Computed values

compound  case  method  remark  result
In-Zn-O in the amorphous phase (In:Zn at. ratio 2:1)  In atom (bonded to 6 O at 2.07 to 2.37 Å), melt-quench model no. 6, without defects  DFT (r2SCAN)  such values missed their lab check, which had only other elements; a learned potential made the glass  indium-115 quadrupolar coupling C_Q -260 MHz; electric field gradient asymmetry parameter 0.71
amorphous In-Ga-Zn oxide (In:Ga:Zn = 4:1:1)  In atom (bonded to 6 O at 2.05 to 2.46 Å), defect-free, quenched sample 6  HSE06 on r2SCAN geometries  such values missed their lab check, which had only other elements; a learned potential made the glass  indium-115 quadrupolar coupling C_Q 229 MHz
amorphous indium gallium zinc oxide with an atomic ratio of In:Ga:Zn = 2:3:1  In atom (bonded to 5 O; 3.94 Å from the defect) at interstitial H (charge +1; as a hydroxyl; nearest metals Ga at 2.5 Å, Zn at 2.6 Å, Zn at 2.8 Å, In at 2.9 Å and In at 2.9 Å)  DFT (r2SCAN)  such values missed their lab check, which had only other elements; a learned potential made the glass  indium-115 quadrupolar coupling C_Q 213 MHz; electric field gradient asymmetry parameter 0.79
In-Ga-O in the amorphous phase (In:Ga at. ratio 3:1)  In atom (bonded to 6 O at 2.12 to 2.52 Å), melt-quench model no. 5, without defects  DFT (r2SCAN)  such values missed their lab check, which had only other elements; a learned potential made the glass  indium-115 quadrupolar coupling C_Q 272 MHz; electric field gradient asymmetry parameter 0.68
In-Zn-O in the amorphous phase (In:Zn at. ratio 5:1)  In atom (bonded to 5 O at 2.04 to 2.31 Å), melt-quench model no. 7, without defects  HSE06 on r2SCAN geometries  such values missed their lab check, which had only other elements; a learned potential made the glass  indium-115 quadrupolar coupling C_Q -280 MHz
amorphous InGaZnO4  In atom (bonded to 5 O; 3.97 Å from the defect) at an O vacancy (charge +2; the missing O was bonded to 1 In and 2 Zn; nearest metals Zn at 2.0 Å, In at 2.2 Å, Zn at 2.4 Å, Ga at 2.7 Å and Ga at 2.7 Å)  HSE06 on r2SCAN geometries  such values missed their lab check, which had only other elements; a learned potential made the glass  indium-115 quadrupolar coupling C_Q 228 MHz
amorphous In-Ga-Zn oxide (In:Ga:Zn = 10:1:1)  In atom (bonded to 5 O and 1 H; to 5 O without the defect; 2.13 Å from the defect) at an O vacancy holding one H (charge -1; as H on metal; the missing O was bonded to 3 In and 1 Ga; nearest metals In at 1.8 Å, Ga at 1.9 Å, In at 2.4 Å, In at 2.8 Å and In at 3.4 Å)  HSE06 on r2SCAN geometries  such values missed their lab check, which had only other elements; a learned potential made the glass; it may ionize in a larger cell; metals trap two of the electrons, and in HSE06 such forms are almost never as stable as charge +1  indium-115 quadrupolar coupling C_Q -313 MHz
amorphous In-Zn oxide (In:Zn = 1:3)  In atom (bonded to 6 O; to 5 O without the defect; 3.53 Å from the defect) at an O vacancy (charge 0; the missing O was bonded to 3 In and 1 Zn; nearest metals In at 1.8 Å, In at 2.0 Å, Zn at 2.5 Å, In at 2.7 Å and In at 3.5 Å)  DFT (r2SCAN)  such values missed their lab check, which had only other elements; a learned potential made the glass; it may ionize in a larger cell  indium-115 quadrupolar coupling C_Q -215 MHz; electric field gradient asymmetry parameter 0.66